At the GGA-PBE level, zirconium at the yttrium position (Zr_Y) (4-fold site) in LuY2LaO6 (space group P3m1, No. 156) (1 in 6) shows a highest spin moment of any atom of 0.275 μ_B.
According to r²SCAN, ScGaSb2SeTe5 (space group Pm, No. 6) has a computed E_g of 0.8 eV.
According to r²SCAN+D3(BJ)-ATM, a two-dimensional (2D) nanosheet of ZrS3 (zirconium trisulphide) has a hole effective mass m_h* harmonically averaged over directions of 0.519 m_0.
According to MACE-MPA-0 (machine-learned potential), a neutral vacant nickel site (Va_Ni) in L10 FeNi (space group P4/mmm, No. 123) (32-atom cell, Fe-rich) has a formation energy of 1.8 eV.